DFT results

[DD-PBE0 on HSE06 geometries] cubic Y2O3 in Ia-3, Ni on Y's site, charge 0, spin 1/2, on the Y site with 6 O at a mean 2.28 Å, about Ci symmetry, nucleus: Y with 6 O at 2.24 to 2.33 Å, 3.96 Å from the atom with the most spin, mean of 2 alike (remark: hardly checked against measurements for such a metal; the isotropic part lacks core polarization): isotropic ⁸⁹Y hyperfine coupling a = 0.71 MHz, axial ⁸⁹Y hyperfine coupling b (A∥ = a + 2b) = 0.33 MHz